Simulation summary

With ωB97M-V/SMD//B3LYP-D4, we obtain for Si(OSiH3)(OH)2-OH dissolved in water (starting species, no attack yet on the dash-marked bond) a Si-O Wiberg bond order (bond to the leaving group) of 0.75, an intrinsic atomic orbital charge on the central Si of 1.97 e, an intrinsic atomic orbital charge on the leaving O of -0.91 e, a HOMO energy of -11.136 eV and a LUMO energy (may be a diffuse state) of 0.590 eV. Calculations on the first transition state in the aqueous cleavage of the Si-O bond of Si(OH)3-OSn(OH)3 (a cluster model of a silicate of Sn) by H3PO4 (3 further explicit waters, etchant at 1 mol/L, associative path; at this point: Si-O forms) with ωB97M-V/SMD//B3LYP-D4 yield a Si-O Wiberg bond order (bond to the leaving group) of 0.77, an intrinsic atomic orbital charge on the central Si of 1.87 e, an intrinsic atomic orbital charge on the leaving O of -1.04 e and a Si-O Wiberg bond order (forming bond) of 0.24. With ωB97M-V/SMD//B3LYP-D4, we obtain for the first transition state in the aqueous cleavage of the Si-O bond of Si(CH2Cl)(OH)2-OSiH3 (a cluster model of a low-k film or a silane's monolayer) by HF (3 further explicit waters, etchant at 1 mol/L, associative path; at this point: Si-F forms and 2 H transfers) a Si-O Wiberg bond order (bond to the leaving group) of 0.61, an intrinsic atomic orbital charge on the central Si of 1.80 e, an intrinsic atomic orbital charge on the leaving O of -1.04 e and a Si-F Wiberg bond order (forming bond) of 0.34. Calculations on the first transition state in the aqueous cleavage of the Si-O bond of Si(OSiH3)2(CH3)-OSiH3 (a cluster model of a low-k organosilicate) by H2F3⁻ (3 further explicit waters, etchant at 1 mol/L, associative path; at this point: Si-F forms) with ωB97M-V/SMD//B3LYP-D4 yield a Si-O Wiberg bond order (bond to the leaving group) of 0.71, an intrinsic atomic orbital charge on the central Si of 1.79 e, an intrinsic atomic orbital charge on the leaving O of -1.00 e and a Si-F Wiberg bond order (forming bond) of 0.20.